{"compound": "Ge in place of one Si atom in the top plane of the Si/Ti-terminated Ti5Si3(0001) surface", "method": "r2SCAN+rVV10 on rescaled rev-vdW-DF2 geometries", "remark": "the same calculation in rev-vdW-DF2 missed its lab check on pure metals; the slab may have a lower magnetic state; reference state: run without spin, though it may be magnetic", "segregation energy (from the like site 5.1 Å deep, negative if this site is favored) [eV]": -0.34}
{"compound": "Ta", "space_group": "Im-3m", "system": "Zr_Ta at the unstable stacking fault along the 1/2[1-11] slip path on (110)", "method": "r²SCAN", "remark": "not checked against measurements", "segregation energy (on the site nearest the fault plane, negative if bound) [eV]": -0.283, "change in the fault energy per 1% of sites (estimated for a dilute random solution) [mJ/m²]": -11.5}